{"formula": "4H-SiC", "case": "complex of a Si-on-C antisite defect and substitutional F on the C site, in its lowest form at each charge", "xc": "HSE06", "remark": "not checked against measurements", "change in formation energy at a hydrostatic volume change of -1.5% (charge 0) [meV]": 441, "change in formation energy at a hydrostatic volume change of +1.5% (charge 0) [meV]": -438, "change in formation energy at -2% biaxial strain in the (001) plane (charge 0) [meV]": 552, "change in formation energy at -1% strain under uniaxial stress along [100] in the most favourable orientation (charge 0) [meV]": -20, "change in formation energy at +1% strain under uniaxial stress along [100] in the most favourable orientation (charge 0) [meV]": -212}
{"formula": "HBr adsorbate on hydroxylated monoclinic ZrO₂(-111) with surface densities of 2.3 nm⁻² terminal OH, 2.3 nm⁻² bridging OH and 2.3 nm⁻² H₂O", "case": "coverage 0.75 per nm², reacted: split into Br (on Zr) and H (on O), 1 Br-H bond opened", "xc": "RPBE-D3//r2SCAN+rVV10", "remark": "not checked against measurements; other products may be lower", "reactive adsorption energy from the gas (negative if exothermic) [eV]": -1.49}
{"formula": "shorted metal-ferroelectric-metal structure of Pca2_1 ZrO₂(001) with Ti-terminated TiN(111) as top and bottom electrodes", "case": "8 cation planes thick, rock-salt TiN strained to fit the film, abrupt single-domain model, polarization counted from cubic fluorite, with 1/2 O added for each outermost cation at its top interface, polarized away from the top interface", "xc": "PBEsol on r2SCAN+rVV10 geometries", "remark": "the same calculation in HSE06 missed its lab check; a band edge is near the Fermi level in r2SCAN+rVV10, so carriers may spill into the film; electrons in the film probably pin an interface's barrier", "electron barrier (interface that the polarization points away from) [eV]": 0.48, "electron barrier (interface that the polarization points toward) [eV]": 0.24, "hole barrier (interface that the polarization points away from) [eV]": 3.38, "hole barrier (interface that the polarization points toward) [eV]": 3.62}
{"formula": "amorphous In-Ga-Zn oxide (In:Ga:Zn = 1:1:2)", "case": "O atom (bonded to 1 In, 1 Ga and 1 Zn at 1.80 to 2.25 Å), defect-free, quenched sample 7", "xc": "r2SCAN", "remark": "such values missed their lab check; a learned potential made the glass", "quadrupole coupling C_Q of ¹⁷O [MHz]": 4.85, "field-gradient asymmetry η": 0.81}